DFT results

Compound & Space group & Functional & Result \\
\hline
orthorhombic CsLuMgTe$_{3}$ & Cmcm & the study of doping limits (r2SCAN, against HSE06's band edges) & n-type doping limit below the conduction-band bottom -0.02 eV \\
Ag2CdSiSeS3 & Cm & the study of doping limits (r2SCAN, against HSE06's band edges) & n-type doping limit below the conduction-band bottom 0.77 eV; p-type doping limit above the valence-band top 0.26 eV \\
orthorhombic LaS$_{3}$Sb & P2$_{1}$2$_{1}$2$_{1}$ & the study of doping limits (r2SCAN, against HSE06's band edges) & n-type doping limit below the conduction-band bottom 0.71 eV \\
wurtzite-stannite Cu$_{2}$MgS$_{4}$Si & - & the study of doping limits (r2SCAN+rVV10, against HSE06's band edges) & n-type doping limit below the conduction-band bottom 2.05 eV; p-type doping limit above the valence-band top 0.14 eV \\